[B3LYP-D4/C-PCM] Ta-O bond breaking by HF2⁻(aq) in Ta2O5 modeled as a TaO(OH)2-OTaO(OH)2 cluster, explicit solvation by 4 further H2O, 1 mol dm⁻³ etchant, mechanism in which the metal first coordinates the new ligand (remark: this method missed its lab check; the metal has fewer neighbors than in many solids, so may react far more easily than its film; the metal may hold too few waters; ωB97M-V's barriers on metals are below measured ones; forms with a further bridge, which can be much lower, were left out): free energy rise between the two structures that determine the ωB97M-V barrier (25 °C) = 52.5 kJ/mol
[RPBE//rev-vdW-DF2] SiH2I2* → SiH2I* + I* on NiSi(111) (Ni/Si-terminated) with 1.9 nm⁻² of preadsorbed acetylacetonate, 1.54 nm² cell, acac: acetylacetonate (remark: no saddle was found on the path; the reactant is unbound in this method, so this means little): forward barrier on the proposed reaction coordinate, measured from the adsorbed reactant = 0.31 eV
[harmonic transition-state theory on r2SCAN+rVV10//rev-vdW-DF2] dissociation of adsorbed Al(CH3CH(CH2)CH3)(Cp) into adsorbed Al(Cp) and CH3CH(CH2)CH3 fragments on the Al/Rh-terminated RhAl(110) surface (remark: the same calculation in rev-vdW-DF2 missed its lab check on barriers; an adsorbate's ring lies on the surface, and has nearly left its metal): log10 of the forward rate constant in s⁻¹ at 200 °C = 1.6, log10 of the forward rate constant in s⁻¹ at 300 °C = 3.8, log10 of the forward rate constant in s⁻¹ at 400 °C = 5.3
[PBEsol] diffusion of the pair of substitutional Zn and a vacancy on Si sites in bulk C11b MoSi2 (remark: not checked against measurements): migration energy = 0.60 eV
[HSE06] β-silicon nitride, substitutional Mg impurity at the Si site adjacent to a substitutional C impurity at the N site, lowest-energy configuration for each charge state (remark: not checked against measurements): algebraically smallest eigenvalue of P_ij, the elastic dipole tensor, in the -1 charge state with E_F at the valence-band edge (positive if the crystal expands) = 4.2 eV, intermediate principal value of the elastic dipole tensor (positive = expansive) for charge state -1, Fermi level at the VBM = 17.3 eV, largest elastic dipole eigenvalue at charge -1, Fermi energy at the valence-band maximum (positive if the lattice expands) = 23.5 eV
[r2SCAN] In-Ga-Zn oxide (amorphous, 4:1:1 metal atomic ratio), In atom (bonded to 6 O; 3.79 Å from the defect) at interstitial H (charge -1; as H on metal; nearest metals Zn at 1.6 Å, In at 1.9 Å, Ga at 2.8 Å, In at 2.9 Å and Ga at 3.0 Å) (remark: not checked against measurements; a learned potential made the glass; usually not the lowest form at this charge; includes a lasting rearrangement of the glass; without the cell's charged background, about 0.2 eV higher per unit of positive charge; with the core hole its sign may differ): initial-state In 1s core-level shift (CLS) from the mean In binding energy in the defect-free film = -0.01 eV, defect-induced initial-state shift in the In 1s binding energy of the same atom = -0.02 eV
[r2SCAN with a full core hole] In-Ga-Zn oxide (amorphous, 3:1:1 metal atomic ratio), O atom (neighbours Ga at 1.84 Å (which has 4 O), In at 2.17 Å (6 O), In at 2.19 Å (6 O)), quenched sample no. 8, free of defects, convolved with a 1 eV broadening function, energies calibrated on the observed peak of ZnO (remark: such values missed their lab check; a learned potential made the glass): rising-edge energy at 0.25 Mb in the O K-edge absorption spectrum = 532.17 eV, E_centroid (O K-edge XAS, 528–548 eV) = 537.98 eV, oxygen K-edge absorption peak energy (1st of 2 peaks) = 534.1 eV, O K-edge absorption peak energy (2nd of 2 peaks) = 536.8 eV
[ωB97X-D3(BJ)] gas-phase reaction TaBr4I + HI → TaBr3I2 + HBr: ΔS of reaction at 1 bar and 298 K = -2.0 J/(mol K), ΔZPE_rxn = 1.3 kJ/mol
[rev-vdW-DF2] bare Al(111), ordered monolayer of the sulfonic acid C18H38O3S (R-SO3H → RSO3* + ½ H2, R = octadecyl), 4.15 molecules per nm², 2 per cell (remark: this kind of calculation missed its lab check): SAM thickness (uncoated surface's top atom to molecules' top atom, H atoms excluded) = 20.0 Å
[HSE06] HfSiO4 in I41/amd, La on Hf's site next to P on Si's site, charge +1, spin 1/2, about C2v symmetry: combined contribution of all hafnium atoms to the net spin magnetisation = -0.03 electrons, combined contribution of all lanthanum atoms to the net spin magnetisation = 0.03 electrons, combined contribution of all oxygen atoms to the net spin magnetisation = 1.02 electrons, combined contribution of all phosphorus atoms to the net spin magnetisation = 0.00 electrons, combined contribution of all silicon atoms to the net spin magnetisation = -0.02 electrons
[r2SCAN] wurtzite GaN in P63mc, interstitial Ta, net spin 0 μB at charge +5 and 1 μB at charge +4 (remark: the same atoms are lower as another defect; an unsure charge correction; such energies were too low in their lab check): vertical emission energy for radiative electron capture at charge state +5 = 1.45 eV, vertical optical ionization energy, hole to the valence band, initial charge state +5 = 0.91 eV
[RPBE at r2SCAN's lattice] 4H-silicon carbide, substitutional Ti impurity at the Si site adjacent to C on the Si site, 4H polytype, charge -1, C1 symmetry, local vibrational mode: the highest of 5, mostly of atoms other than the defect's C, in a phonon gap (remark: its lab check passed, but had no case like this): harmonic vibrational frequency (96-site supercell, single k-point) = 706 cm⁻¹
[RPBE on r2SCAN geometries] AuAl2 (purple plague) in Fm-3m, substitutional Zr impurity at the Au site, rich limits from the elemental reference phases or the onset of spontaneous vacancy formation, neglecting secondary compound phases (remark: not checked against measurements): defect formation energy of dissolved Zr, Au-rich chemical potentials, bulk Zr reference = 3.22 eV, defect formation energy of dissolved Zr, Al-rich chemical potentials, bulk Zr reference = 1.96 eV
[HSE06] Cu_In defect near the interface between amorphous HfO2 and the amorphous In3GaZn2O8 beneath it, 0.6 Å deep in the a-In3GaZn2O8 layer measured from interface 2, bonded to 6 O (remark: one site in one model; this method missed its lab check): A_iso(63Cu) of the atom with the highest spin population, q = -1 = -340.7 MHz
[LAK on r2SCAN geometries] amorphous InZnO_x (In/Zn = 1/3), Zn atom (bonded to 4 O at 1.94 to 1.98 Å), melt-quench model no. 6, without defects (remark: such values missed their lab check; a learned potential made the glass): ⁶⁷Zn NMR quadrupolar coupling parameter C_Q = 17.1 MHz
[r2SCAN] B (interstitial) at the WSi2(110)∥SiC(111) coincidence interface (tetragonal WSi2, Si-terminated 3C-SiC), area per solute 0.71 nm², supercell with 4:9 surface cells, rotation angle 0.2°, in-plane strains in SiC of -1.7% and -2.5% (remark: not checked against measurements; an idealized interface, with no sites tried inside the SiC): E_seg,FS (interstitial site in bulk WSi2, solute on the WSi2 fracture surface, negative if favourable) = -2.42 eV